DFT results

trigonal TiSiO4 (space group No. 164), with the lattice vectors of HfSiO4 by PBE+U => electron band mass 1.52 mₑ